PET-OMat-S (machine-learned potential) run on ScInAlGaN₄ (Cm) (remark: doubtful: the cell and its end members may not have kept one structure) finished: mixing enthalpy with respect to Cm ScInAl₂N₄ and Cm ScInGa₂N₄ = -0.009 meV/atom